Calculated properties

Calculations on the NbS3 bilayer with r²SCAN+rVV10 (remark: this method failed a lab check: work of separation) yield a separation energy per unit area of 0.329 J/m².
Calculations on ScAlN2(110) (Pmc2_1) [wurtzite (10-10)] with an Au(111) (Fm-3m) overlayer, fit 4 with r²SCAN+rVV10 with HSE06 band edges (remark: this method failed a lab check: a barrier's change between two metals on one substrate) yield an n-type barrier height of 2.55 eV and a p-type barrier height of 1.66 eV.